Computed values

Task: estimate the PBEsol result for orthorhombic Ga₂PSb in Pmn2₁, No. 31.
Answer: ΔEf -0.20 eV atom⁻¹

Task: estimate the WC result for rhombohedral Ba₂AgN in R3m, No. 160.
Answer: ΔEf -0.51 eV atom⁻¹

Q: What does r2SCAN+rVV10 give for trigonal TaZr₂Te₆ in P3̄m1, No. 164?
A: The ΔEf is -0.81 eV atom⁻¹.

Task: estimate the r2SCAN+D3(BJ) result for triclinic TaNbTiSnS₈ in P1̄, No. 2.
Answer: ΔEf -1.12 eV atom⁻¹

Q: What does HSE06 give for tetragonal Yb₄Sb₂O in I4/mmm, No. 139?
A: The ΔEf is -1.67 eV atom⁻¹.

Q: What does r2SCAN give for rhombohedral MgCd₃SSe₃ in R3m, No. 160?
A: The ΔEf is -0.95 eV atom⁻¹.

Task: estimate the HSE06 result for orthorhombic Sr₂Cu₂Ag in Immm, No. 71 (remark: doubtful: it includes the strain energy of another functional's geometry).
Answer: ΔEf -0.08 eV atom⁻¹

Task: estimate the SCAN result for tetragonal MgYSc₂O in P4/mmm, No. 123.
Answer: ΔEf -1.34 eV atom⁻¹

Q: What does HSE06 give for FrCoF6 in R-3?
A: The ΔEf is -1.88 eV atom⁻¹.

Q: What does PBEsol give for hexagonal NbW₄RuC₆ in P6̄m2, No. 187?
A: The ΔEf is -0.09 eV atom⁻¹.

Q: What does optB88-vdW give for hexagonal Mg₃Y₃IrSi₂ in P6̄2m, No. 189 (remark: doubtful: it includes the strain energy of another functional's geometry)?
A: The ΔEf is -0.71 eV atom⁻¹.

Task: estimate the LDA result for hexagonal TiSTe in P6₃mc, No. 186.
Answer: ΔEf -1.12 eV atom⁻¹

Q: What does r2SCAN give for Ca2Rh2Mg in Immm?
A: The ΔEf is -0.42 eV atom⁻¹.

Task: estimate the r2SCAN result for trigonal MgZn₇SSe₇ in P3m1, No. 156.
Answer: ΔEf -0.93 eV atom⁻¹

Q: What does PBEsol give for orthorhombic GaB₄As₄Sb in Imm2, No. 44?
A: The ΔEf is 0.11 eV atom⁻¹.

Q: What does HSE06 give for tetragonal Zr₆CO₅ in P4/mmm, No. 123 (remark: doubtful: it includes the strain energy of another functional's geometry)?
A: The ΔEf is -2.22 eV atom⁻¹.

Task: estimate the PBEsol result for rhombohedral MgCdHg₃Te₅ in R3m, No. 160.
Answer: ΔEf -0.32 eV atom⁻¹

Task: estimate the LDA result for TaRhNiMn in I-4m2 (remark: doubtful: it includes the strain energy of another functional's geometry).
Answer: ΔEf -0.26 eV atom⁻¹

Q: What does PBEsol give for rhombohedral LiSrP in R3̄m, No. 166?
A: The ΔEf is -0.89 eV atom⁻¹.

Task: estimate the r2SCAN+D4 result for rhombohedral LuAgSSe in R3̄m, No. 166.
Answer: ΔEf -1.41 eV atom⁻¹

Q: What does SCAN+rVV10 give for monoclinic ZrTiS₆ in Pm, No. 6?
A: The ΔEf is -1.34 eV atom⁻¹.

Q: What does r2SCAN+D4 give for monoclinic Na₄H₂O₂BrCl in Pm, No. 6?
A: The ΔEf is -1.69 eV atom⁻¹.

Task: estimate the PET-OMAD-S (machine-learned potential) result for Rb2ZrCl2I4 in C2/m.
Answer: ΔEf -1.56 eV atom⁻¹

Task: estimate the PET-MAD-S 1.6 (machine-learned potential) result for tetragonal ScZrSi₂P₂ in P4mm, No. 99.
Answer: ΔEf -0.80 eV atom⁻¹

Task: estimate the PBEsol result for trigonal VTiSn₂C₄ in P3m1, No. 156.
Answer: ΔEf 0.51 eV atom⁻¹

Task: estimate the SevenNet-l3i5 (machine-learned potential) result for monoclinic AlNbO₄ in P2/c, No. 13.
Answer: ΔEf -2.73 eV atom⁻¹

Q: What does r2SCAN give for orthorhombic Pt₂SiGe in Pmc2₁, No. 26?
A: The ΔEf is -0.57 eV atom⁻¹.

Q: What does BEEF-vdW give for TiIrGa5 in P4/mmm?
A: The ΔEf is -0.33 eV atom⁻¹.

Task: estimate the PBEsol result for tetragonal Ba₂Ag in I4/mcm, No. 140.
Answer: ΔEf -0.13 eV atom⁻¹

Task: estimate the r2SCAN+SOC result for V3TaRu2 in P4/mmm.
Answer: ΔEf -0.26 eV atom⁻¹

Q: What does LDA give for tetragonal Pt₄Pd₆LiAg in I4/mmm, No. 139 (remark: doubtful: it includes the strain energy of another functional's geometry)?
A: The ΔEf is -0.07 eV atom⁻¹.

Q: What does SevenNet-l3i5 (machine-learned potential) give for GaBiSe4 in Cmmm?
A: The ΔEf is -0.07 eV atom⁻¹.